Simulation summary

barium lanthanum protactinium oxide (Ba2LaPaO6) (P2_1/c, No. 14) by r2SCAN => quadrupole coupling size (La) 18.6 MHz, highest NQR line (La) 3.90 MHz, field gradient Vzz (Pa) 9.45 ×10²¹ V/m², field gradient's asymmetry (Pa) 0.74
BiMgO2F (P4mm) by r2SCAN => quadrupole coupling size (Mg) 4.59 MHz, highest NQR line (Mg) 1.38 MHz, field gradient Vzz (O) 5.98 ×10²¹ V/m², field gradient's asymmetry (O) 0.99, quadrupole coupling size (O) 3.70 MHz, highest NQR line (O) 0.981 MHz
Rb3Tl4InI8 (R-3m) by r²SCAN+rVV10 => quadrupole coupling size (In) 7.90 MHz, highest NQR line (In) 1.32 MHz
tetragonal Mn2B (I4/mcm, No. 140) by r2SCAN => quadrupole coupling size (B) 0.899 MHz, highest NQR line (B) 0.460 MHz
Mg-Mn-Pd compound MgMn2Pd5 (I4/mmm, No. 139) by r2SCAN => quadrupole coupling size (Mn) 7.90 MHz, highest NQR line (Mn) 2.37 MHz
Ba3Fe(BO3)3 (R-3, No. 148) by r²SCAN+U => quadrupole coupling size (B) 2.64 MHz, highest NQR line (B) 1.32 MHz
AgMnScBr6 (P-31c) by r²SCAN+U+rVV10 => quadrupole coupling size (Br) 127 MHz, highest NQR line (Br) 65.5 MHz
Cs2ZnS2 (Ibam) by r²SCAN+rVV10 => quadrupole coupling size (Zn) 5.48 MHz, highest NQR line (Zn) 1.61 MHz, field gradient Vzz (S) -5.55 ×10²¹ V/m², field gradient's asymmetry (S) 0.32, quadrupole coupling size (S) 9.32 MHz, highest NQR line (S) 4.74 MHz
LiSr2TcN4 (P21/m) by r2SCAN => quadrupole coupling size (Tc) 9.53 MHz, highest NQR line (Tc) 1.49 MHz
sodium chromium titanium sulfide (Na4CrTi3S8) (R3m, No. 160) by r2SCAN => quadrupole coupling size (Ti) 20.6 MHz, highest NQR line (Ti) 4.41 MHz
Rb2Mg(SeO3)2 (R-3m, No. 166) by r2SCAN => quadrupole coupling size (Mg) 0.847 MHz, highest NQR line (Mg) 0.254 MHz, field gradient Vzz (Se) -34.5 ×10²¹ V/m², field gradient's asymmetry (Se) 0.00, field gradient Vzz (O) 13.6 ×10²¹ V/m², field gradient's asymmetry (O) 0.03
vanadium gold germanide (V6AuGe) (Pm-3, No. 200) by r2SCAN => quadrupole coupling size (Ge) 6.64 MHz, highest NQR line (Ge) 1.11 MHz
CaMg2Zn2Sn2 (R-3m) by r2SCAN => quadrupole coupling size (Mg) 0.595 MHz, highest NQR line (Mg) 0.179 MHz, field gradient Vzz (Zn) -1.13 ×10²¹ V/m², field gradient's asymmetry (Zn) 0.00, quadrupole coupling size (Zn) 3.33 MHz, highest NQR line (Zn) 0.998 MHz
copper chromium titanium selenide (Cu2Cr3TiSe8) (R-3m, No. 166) by r2SCAN => quadrupole coupling size (Cr) 4.45 MHz, highest NQR line (Cr) 2.24 MHz, field gradient Vzz (Ti) 1.03 ×10²¹ V/m², field gradient's asymmetry (Ti) 0.00, quadrupole coupling size (Ti) 6.16 MHz, highest NQR line (Ti) 1.32 MHz
lanthanum gold gallium germanide (La2Au3GaGe4) (P-4m2, No. 115) by r2SCAN => quadrupole coupling size (Ga) 33.9 MHz, highest NQR line (Ga) 17.0 MHz
potassium sodium arsenide (K2NaAs) (P6_3/mmc, No. 194) by r²SCAN+rVV10 => quadrupole coupling size (Na) 5.01 MHz, highest NQR line (Na) 2.50 MHz, field gradient Vzz (As) 0.34 ×10²¹ V/m², field gradient's asymmetry (As) 0.00, quadrupole coupling size (As) 2.53 MHz, highest NQR line (As) 1.27 MHz
sodium actinium tantalum sulfide (NaAc2TaS6) (R-3, No. 148) by r²SCAN+rVV10 => quadrupole coupling size (S) 4.46 MHz, highest NQR line (S) 2.53 MHz
cesium copper scandium telluride (CsCu2Sc3Te6) (C2/m, No. 12) by r²SCAN+rVV10 => quadrupole coupling size (Cu) 6.60 MHz, highest NQR line (Cu) 3.56 MHz
yttrium cobalt nickel boride (YCoNiB2) (I-4m2, No. 119) by r2SCAN => quadrupole coupling size (B) 0.785 MHz, highest NQR line (B) 0.404 MHz
magnesium gallium chromium sulfide (MgGaCrS4) (Imma, No. 74) by r2SCAN => quadrupole coupling size (Ga) 4.16 MHz, highest NQR line (Ga) 2.37 MHz, field gradient Vzz (Cr) -0.89 ×10²¹ V/m², field gradient's asymmetry (Cr) 0.34, quadrupole coupling size (Cr) 3.21 MHz, highest NQR line (Cr) 1.64 MHz
AsIF8 (C2/c, No. 15) by r²SCAN+rVV10 => quadrupole coupling size (I) 3758 MHz, highest NQR line (I) 1121 MHz
C13H4BF10NO2S (P-1, No. 2) by r²SCAN+rVV10 => quadrupole coupling size (N) 2.76 MHz, highest NQR line (N) 2.71 MHz, field gradient Vzz (S) 5.88 ×10²¹ V/m², field gradient's asymmetry (S) 0.32, quadrupole coupling size (S) 9.87 MHz, highest NQR line (S) 5.02 MHz
Ag4BrCl2F (Pmn2_1, No. 31) by r²SCAN+rVV10 => quadrupole coupling size (Cl) 13.7 MHz, highest NQR line (Cl) 7.70 MHz, field gradient Vzz (F) -3.75 ×10²¹ V/m², field gradient's asymmetry (F) 0.80
Cu-Ag-Ga compound CuAg4Ga2 (Cmmm, No. 65) by r2SCAN => quadrupole coupling size (Ga) 12.4 MHz, highest NQR line (Ga) 6.54 MHz